Task: estimate the PBEsol result for the (010) surface of NaNO2 in Imm2 (8.1 Å film).
Answer: surface energy γ 0.35 J/m^2

Q: What does MACE-MPA-0 (machine-learned potential) give for a (001)-oriented surface of α-PbO2-type tin(IV) oxide in #60 (5.3 Å thick)?
A: The surface energy γ is 1.25 J/m^2.

Q: What does WC give for the (11-20) surface of In3Al2P3As2 in R3m (8.3 Å film) (remark: doubtful: it includes the strain energy of another functional's geometry)?
A: The surface energy γ is 0.69 J/m^2.

Q: What does PW91 give for a (110)-oriented surface of ordered Hf₀.₅Ti₀.₅Si in #26 (9.0 Å thick) (remark: doubtful: it includes the strain energy of another functional's geometry)?
A: The surface energy γ is 2.12 J/m^2.

Task: estimate the LDA result for the (100) surface of In5P2Sb3 in Imm2 (6.6 Å film) (remark: doubtful: it includes the strain energy of another functional's geometry).
Answer: surface energy γ 0.60 J/m^2

Task: estimate the PBE result for the (10-10) surface of LiPt2Sn in P63/mmc (7.8 Å film).
Answer: surface energy γ 1.10 J/m^2

Task: estimate the LDA result for a (010)-oriented surface of AlBN₂ in #8 (4.1 Å thick) (remark: doubtful: it includes the strain energy of another functional's geometry).
Answer: surface energy γ 2.47 J/m^2

Q: What does SevenNet-0 (machine-learned potential) give for a (001)-oriented surface of rock-salt hafnium(IV) carbide (9.3 Å thick)?
A: The surface energy γ is 1.72 J/m^2.
When HfC (phase not stated) is measured, the mean surface energy is 1.825 J/m² (1773 K, multiphase equilibrium).